Simulation summary

Compound & Case & Method & Result \\
\hline
gaseous GeMeBr3 & name: tribromo(methyl)germane & ωB97M-V//ωB97X-D3(BJ) & bromine 4p content of the orbital containing the added electron in the relaxed negative ion 48 %; germanium 4s content of the orbital containing the added electron in the relaxed negative ion 26 %; germanium 4p content of the orbital containing the added electron in the relaxed negative ion 17 %; carbon 2p content of the orbital containing the added electron in the relaxed negative ion 4 %; root-mean-square orbital radius r_rms of the excess electron (relaxed anion) 2.4 Å \\
gaseous IrO2Br2 & name: dibromodioxoiridium & ωB97M-V//ωB97X-D3(BJ) & bromine 4p content of the orbital containing the added electron in the relaxed negative ion 68 %; iridium 5d content of the orbital containing the added electron in the relaxed negative ion 31 %; root-mean-square orbital radius r_rms of the excess electron (relaxed anion) 2.4 Å \\
gaseous TeBr4 & name: tellurium tetrabromide & ωB97M-V//ωB97X-D3(BJ) & bromine 4p content of the orbital containing the added electron in the relaxed negative ion 53 %; tellurium 5p content of the orbital containing the added electron in the relaxed negative ion 40 %; tellurium 5s content of the orbital containing the added electron in the relaxed negative ion 6 %; root-mean-square orbital radius r_rms of the excess electron (relaxed anion) 2.4 Å \\
gaseous CClBr3 & name: tribromochloromethane & ωB97M-V//ωB97X-D3(BJ) & bromine 4p content of the orbital containing the added electron in the relaxed negative ion 56 %; carbon 2p content of the orbital containing the added electron in the relaxed negative ion 22 %; carbon 2s content of the orbital containing the added electron in the relaxed negative ion 12 %; chlorine 3p content of the orbital containing the added electron in the relaxed negative ion 5 %; root-mean-square orbital radius r_rms of the excess electron (relaxed anion) 2.1 Å \\
gaseous GeHBr3 & name: tribromogermane & ωB97M-V//ωB97X-D3(BJ) & bromine 4p content of the orbital containing the added electron in the relaxed negative ion 50 %; germanium 4s content of the orbital containing the added electron in the relaxed negative ion 24 %; germanium 4p content of the orbital containing the added electron in the relaxed negative ion 19 %; root-mean-square orbital radius r_rms of the excess electron (relaxed anion) 2.4 Å \\